RbGaAsH [P3m1] was studied in HSE06 hybrid DFT, where its enthalpy of formation equals -0.4 eV per atom.
V₂B [I4/mcm] was studied in PET-OMat-S (machine-learned potential), where its bulk modulus B equals 224 GPa.
Hf₂V₂N₃ [I4/mmm] was studied in DFT (PBEsol), where its near-Fermi-level density of states (DOS, window half-width ≈ 0.2 eV) equals 0.528 states/eV per atom, its G_VRH equals 152.1 GPa, its polycrystalline Young's modulus (Hill) equals 379.1 GPa, its elastic stiffness coefficient c11 equals 559.3 GPa, its elastic stiffness coefficient c12 equals 77.41 GPa and its elastic stiffness coefficient c13 equals 131.8 GPa.
PdPt7Ge2 [Cm] was studied in MACE-MPA-0 (machine-learned potential), where its S-wave velocity of the polycrystalline material equals 1.835 km s⁻¹ and its Debye temperature (elastic) equals 242.2 K.
ordered CdSe₀.₅Te₀.₅ [P3m1] was studied in r2SCAN meta-GGA, where its enthalpy of formation equals -0.6 eV per atom.
Within DFT (PBEsol), VIrCo [P6₃/mmc] (-1.5% (0001) biaxial strain) (remark: without LO-TO splitting) is found to have an ω_max(Γ) of 330 cm⁻¹.
Within r2SCAN meta-GGA, Ti₄Co₇Ni [P2/m] (at 20 gigapascals) is found to have a near-Fermi-level density of states (DOS, window half-width ≈ 0.4 eV) of 1.185 states/eV per atom.
Within HSE06 hybrid DFT, InAlPSb [Pmm2] (at 6 GPa) is found to have a calculated E_gap of 1.0 eV.
In₄N₃Sb [Pmm2] was studied in mBEEF, where its near-Fermi-level density of states (DOS, window half-width ≈ 0.4 eV) equals 0.160 states/eV per atom.
Within r2SCAN meta-GGA, Al3BP3As [Pmm2] (-0.5% biaxial strain in the (001) plane) is found to have a lattice parameter along the a axis of 3.689 Å, a b of 7.477 Å, a lattice parameter c of 5.358 Å, a D_calc of 2.917 g cm⁻³, a mean NN distance of 2.206 Å and a d_min(B–first shell) of 2.012 Å.
Within revM06, CaSc₂O₄ (calcium scandate) [Fd-3m] is found to have a calculated E_gap of 7.7 eV.
MnMg₃Se₄ [P-42m] was studied in HISS, where its conduction-band effective mass equals 0.23 mₑ.